Simulation summary

## Ba2CoAs2 (Ibam)
r2SCAN results
density: 5.36 g/cm³
energy above competing phases: 108 meV/atom
cohesive energy: 3.84 eV/atom

## SrCoPdP2 (C2/m)
r2SCAN results
density: 6.22 g/cm³
cohesive energy: 4.20 eV/atom
states at Fermi level: 0.322 per eV per atom

## WFe7C (I-4m2)
r2SCAN results
volume: 11.4 Å³ per atom

## YMnC2 (Pnma)
r2SCAN results
density: 5.82 g/cm³
energy above competing phases: 237 meV/atom
cohesive energy: 5.77 eV/atom
states at Fermi level: 0.26 per eV per atom

## MoCo3Ni3 (P2_1/m)
r2SCAN results
formation energy: -0.01 eV per atom

## Fe3Co4Sn (P4/mmm)
r2SCAN results
net magnetic moment: 1.97 μB per atom

## ThN (P63/mmc)
r2SCAN results
shear modulus: 41 GPa
Young's modulus: 113 GPa

## Y2ZnGeO6 (P2_1/c)
r2SCAN results
volume: 11.1 Å³ per atom

## La2PdSiO6 (C2/m)
r2SCAN results
volume: 13.6 Å³ per atom

## Ba2AuAs (Fm-3m)
HSE06 results
theoretical least direct gap: 1.24 eV

## VSe (R-3m)
HSE06 results
theoretical band gap: 2.35 eV

## VTeF (P2/m)
r2SCAN+rVV10 results
remark: the magnetic order is undecided
net magnetic moment: 0.68 μB per atom